First-principles data

With r²SCAN, we obtain for FeCo5Cd2 (#139) a volume of 13.2 Å³ per atom.
Calculations on Ag2ZnSiS4 (#7) (uniaxially strained by +1.5% along [001]) with PBEsol yield a hole mass (harmonic mean over directions) of 0.807 m_e, an energy relative to the unstrained cell of 0.782 meV/atom and a uniaxial stress, positive in tension of 0.881 GPa.